| Compound | Symmetry | Method | a-axis lattice constant [Å] | Unit cell dimension c [Å] | Volumetric mass density [g/cm³] | Average nearest-neighbor distance ⟨d_NN⟩ [Å] | Shortest O–neighbor distance in the first coordination shell [Å] | Distance from oxygen to the furthest atom in its first coordination sphere [Å] |
|---|---|---|---|---|---|---|---|---|
| rhombohedral Li₂Mn₃GaO₈ | R3̄m, #166 | r²SCAN | 5.701 | 14.35 | 4.644 | 1.923 | 1.915 | 2.012 |